Computed values

| Crystal | Case | Method | Remark | Core-level O 1s binding-energy shift (relative to the mean line inside the amorphous Al2O3) [eV] |
|---|---|---|---|---|
| Al2O3 film on (0001)-oriented 4H-SiC | O atom (bonded to 2 Al at 1.74 to 1.79 Å with an angle of 114°; 3.1 Å into the amorphous Al2O3 from the interface at the Si face (0001) of 4H-SiC) in a stack | r2SCAN ΔSCF on HSE06 geometries | atoms' shifts narrowly missed their lab check; one small model of the interface | -1.36 |